Calculated properties

| Crystal | Symmetry | Case | Functional | Remark | Result |
|---|---|---|---|---|---|
| Si2H6 adsorbed on Rh(211) already carrying 5.6 Cl adatoms per square nanometre | - | surface cell area 1.07 nm² | rev-vdW-DF2 | this method missed its lab check on clean surfaces; an adsorbed state may be short-lived; only a state on top of the layer, and a chemisorbed one may have been missed; it may split as it lands | adsorption energy (negative if bound) -0.32 eV |
| MgO | Fm-3m | Na on Mg's site, charge 0, spin 1/2, about Cs symmetry, nucleus: O with 5 Mg at 2.13 to 2.17 Å and 1 Na at 2.23 Å, with the most spin | DD-PBE0 on HSE06 geometries | HSE06, which gave the structure, may spread the hole too far; its structure isn't quite that of the measured centre | isotropic ¹⁷O hyperfine coupling a -39.4 MHz; axial ¹⁷O hyperfine coupling b (A∥ = a + 2b) -109 MHz; quadrupole coupling eQVzz/h of ¹⁷O -14.0 MHz; net spin on the atom (in its Voronoi cell) 0.719 electrons |
| boundary diffusion of Co in hcp Ru along the (11-22)[1-100] symmetric tilt boundary | - | - | DFT (r2SCAN) | this method missed its lab check | migration barrier of the pair of substitutional Co and a vacancy on Ru sites (along [1-100]) 1.90 eV; migration barrier of the pair of substitutional Co and a vacancy on Ru sites (along [11-2-3]) 1.25 eV; migration barrier of the Co interstitial or interstitialcy (along [1-100]) 2.79 eV; migration barrier of the Co interstitial or interstitialcy (along [11-2-3]) 2.50 eV |
| β-Si3N4(0001) (NH2: 6.0/nm², NH: 6.0/nm²) | - | reaction N-H* + Si(OMe)4 → N-Si(OMe)3* + MeOH (first ligand exchange), 1.50 nm² supercell | HSE06-D3(BJ)//r2SCAN+rVV10 | - | lowest unoccupied level of the slab (after the step, with any gaseous product gone, relative to vacuum) -0.79 eV |
| hafnon (HfSiO4) | - | N dopant on an O site, total magnetic moment 1 μB for q = +4 and 2 μB for q = +3 | hybrid DFT (HSE06) | it has rearranged away from the named sites; the same atoms are lower as another defect; one charge is never the lowest (negative U); the spin is unsure; such values missed their lab check | relaxation energy (charge +3, from the geometry of charge +4) 0.52 eV |
| CH3CCH* → CH3CC* + H* step on Al-terminated D0₂₃-ZrAl3(110) | - | - | r2SCAN+rVV10//rev-vdW-DF2 | not checked against measurements | reaction energy (each species adsorbed separately) 0.97 eV |
| gaseous YH(tBu)2 | - | name: bis(tert-butyl)hydridoyttrium | binary-encounter-Bethe (BEB) theory on Hartree-Fock orbitals with an ωB97M-V threshold | not checked against measurements | peak total electron-impact ionization cross section 27.0 Å²; electron energy at the peak of the ionization cross section 71 eV |
| Si dangling bond (backed by two Si and one O) with added H near the interface of SiO2 on Si(001) under 1.5% biaxial tension | - | located in Si, interface 2 at a distance of 0.8 Å | hybrid DFT (HSE06) | one site in one model; a lower structure may be missing; this method missed its lab check | binding energy (positive if bound) relative to interstitial H 8.2 Å into the Si (Fermi level at the VBM of Si) 1.54 eV; binding energy (positive if bound) relative to interstitial H 8.2 Å into the Si (Fermi level at mid-gap of Si) 2.42 eV; binding energy (positive if bound) relative to interstitial H 8.2 Å into the Si (Fermi level at the CBM of Si) 2.48 eV |